Calculated properties

Formula  System  Functional  Remark  Fermi level, counted upwards from the conduction band minimum, at which the ion takes two electrons and parts into a neutral O vacancy and a distant ion (charge +1) [eV]
substitutional Cl at the O site in amorphous InGaZnO4  at an O site originally bonded to Zn at 1.91 Å, In at 2.16 Å, In at 2.16 Å, In at 2.29 Å  r2SCAN meta-GGA  a learned potential made the glass; not checked against measurements; one site in one model  0.63